When neutral krypton in an interstitial position in Hf<sub>6</sub>NS (space group P-31c, no. 163) (32-atom cell, from the pure elements) is calculated with PET-OMAD-S (machine-learned potential), the E<sub>f</sub> is 6.1 eV.

We ran r2SCAN on a gallium substitutional on zinc (site 4 of 4) in HgZn<sub>2</sub>Te<sub>3</sub> (space group Pm, no. 6) (1 in 8) and found that its substitutional energy is 1.1 eV.

When a neutral phosphorus vacancy (site 2 of 6) in In<sub>3</sub>GaAl<sub>2</sub>P<sub>6</sub> (space group Pm, no. 6) (24-atom cell, from the pure elements) is calculated with WC (remark: doubtful: it includes the strain energy of another functional's geometry), the E<sub>f</sub> is 2.7 eV.

We ran r²SCAN+SOC on a silver substitutional on niobium in WC-type NbN (1 in 27) (remark: doubtful: the average over energy may be far from the value at the Fermi level itself, and can even change the other way) and found that its DOS near E<sub>F</sub> (about ±0.4 eV) is 0.133 states/eV per atom.

We ran PBEsol on the (100) surface plane of Fe<sub>2</sub>Sn<sub>13</sub> (space group P-1, no. 2) (13.6 Å film) and found that its WF is 4.2 eV.

When Ti2Rh8ZnIn3Ga2 (space group I4/mmm) is calculated with PET-MAD-S 1.6 (machine-learned potential), the bulk elastic modulus is 176 GPa.

We ran GAM on CrMnRh<sub>6</sub> (space group P4/mmm, no. 123) and found that its DOS near E<sub>F</sub> (about ±0.4 eV) is 1.138 states/eV per atom, its spin polarization near the Fermi level is 27.79 % and its max. atomic spin moment m<sub>s</sub> is 3.557 Bohr magnetons.

When a two-dimensional crystal of NiSe<sub>2</sub> (space group P-3m1, no. 164) (2 layers) is calculated with r²SCAN+D3(BJ), the DOS near E<sub>F</sub> (about ±0.2 eV) is 0.429 states/eV per atom.